First-principles data

Task: estimate the DFT (PBEsol) result for the (001) surface of Mg2LaNi (Cmcm) (4.1 Å film).
Answer: ⟨dNN⟩ 2.689 Å, separation of the film's two opposite outermost atomic planes 3.110 Å and shortest interatomic distance d_min 2.670 Å

Q: What does DFT (PBEsol) give for the (11-20) facet of AgCu (#156) (4.1-Å-thick slab)?
A: The ⟨dNN⟩ is 2.518 Å, the separation of the film's two opposite outermost atomic planes is 2.828 Å and the shortest interatomic distance d_min is 2.322 Å.

Q: What does DFT (PBEsol) give for the (11-20) facet of AuCd (#166) (6.0-Å-thick slab)?
A: The ⟨dNN⟩ is 2.736 Å, the separation of the film's two opposite outermost atomic planes is 4.798 Å and the shortest interatomic distance d_min is 2.706 Å.

Q: What does DFT (PBEsol) give for a (11-20) film of PdAu (about 7 Å thick ({110} on the underlying cubic axes), with Ag for the outermost Pd)?
A: The ⟨dNN⟩ is 2.783 Å, the height difference Δz between the highest and lowest atoms is 5.679 Å and the shortest interatomic distance between a substituted site and the remainder of the film is 2.779 Å.

Task: estimate the DFT (PBE) result for the (010) facet of CN4Ti5 (#71) (4.3-Å-thick slab).
Answer: ⟨dNN⟩ 2.061 Å, separation of the film's two opposite outermost atomic planes 2.327 Å and shortest interatomic distance d_min 2.039 Å

Task: estimate the PBE+D3(BJ) result for a two-dimensional (2D) nanosheet of Hf2S2Se4Zr (#8) (2-layer).
Answer: ⟨dNN⟩ 2.596 Å, height difference Δz between the highest and lowest atoms 9.218 Å and mean interlayer distance 6.003 Å

Q: What does DFT (PBEsol) give for the (10-10) surface of TaSiC2 (P63mc) (11.1 Å film)?
A: The ⟨dNN⟩ is 1.921 Å, the separation of the film's two opposite outermost atomic planes is 10.13 Å and the shortest interatomic distance d_min is 1.827 Å.

Q: What does DFT (PBEsol) give for the (10-10) facet of CoCu (#194) (8.5-Å-thick slab)?
A: The ⟨dNN⟩ is 2.407 Å, the separation of the film's two opposite outermost atomic planes is 7.269 Å and the shortest interatomic distance d_min is 2.308 Å.

Q: What does DFT (PBE) give for the (11-20) facet of AlO3Sc (#161) (7.7-Å-thick slab)?
A: The ⟨dNN⟩ is 1.895 Å, the separation of the film's two opposite outermost atomic planes is 6.720 Å and the shortest interatomic distance d_min is 1.814 Å.

Task: estimate the DFT-LDA result for the (100) facet of ordered Mg0.4Cd0.2Hg0.4S (#119) (4.1-Å-thick slab).
Answer: ⟨dNN⟩ 2.394 Å and shortest interatomic distance d_min 2.340 Å

Task: estimate the DFT-LDA result for the (110) facet of S4SnZr (#74) (10.2-Å-thick slab).
Answer: ⟨dNN⟩ 2.438 Å, separation of the film's two opposite outermost atomic planes 8.569 Å and shortest interatomic distance d_min 2.387 Å

Q: What does DFT (PBEsol) give for the (0001) facet of hcp Au (#194) (21.9-Å-thick slab)?
A: The ⟨dNN⟩ is 2.877 Å, the separation of the film's two opposite outermost atomic planes is 19.28 Å and the shortest interatomic distance d_min is 2.877 Å.

Task: estimate the DFT (PBEsol) result for a (001) surface slab of NY (around 7 angstroms thick, outermost yttrium swapped out for scandium).
Answer: ⟨dNN⟩ 2.236 Å, height difference Δz between the highest and lowest atoms 4.540 Å and shortest interatomic distance between a substituted site and the remainder of the film 2.202 Å

Q: What does DFT (PBEsol) give for the (110) surface of TaWMo2 (Fm-3m) (4.5 Å film)?
A: The ⟨dNN⟩ is 2.584 Å, the separation of the film's two opposite outermost atomic planes is 2.283 Å and the shortest interatomic distance d_min is 2.558 Å.

Q: What does DFT (PBEsol) give for the (11-20) facet of CSiW2 (#187) (5.9-Å-thick slab)?
A: The ⟨dNN⟩ is 2.166 Å, the separation of the film's two opposite outermost atomic planes is 4.577 Å and the shortest interatomic distance d_min is 1.985 Å.

Task: estimate the DFT (PBEsol) result for the (110) facet of FeMnNiPd (#25) (6.4-Å-thick slab).
Answer: ⟨dNN⟩ 2.479 Å, separation of the film's two opposite outermost atomic planes 4.519 Å and shortest interatomic distance d_min 2.410 Å